DFT results

When the (001) surface plane of ScSeS in C2/m, No. 12 (10.1 Å thick) is calculated with PBEsol, the EA is 4.20 eV.